First-principles data

We ran r²SCAN on a neutral interstitial H atom in Sn2Pb2SeTe3 in R-3m (32-atom cell) and found that its largest displacement magnitude among host-lattice atoms is 0.411 Å. We ran r²SCAN on a neutral H interstitial in GaAl7P7As in Cm (32-atom cell) and found that its largest displacement magnitude among host-lattice atoms is 0.809 Å. We ran r²SCAN on a neutral interstitial C atom in AlZn3Y4 in Pmmm (32-atom cell) and found that its largest displacement magnitude among host-lattice atoms is 0.154 Å. We ran r²SCAN on neutral interstitial As in Al7InP4As4 in Pm (32-atom cell) and found that its largest displacement magnitude among host-lattice atoms is 1.307 Å.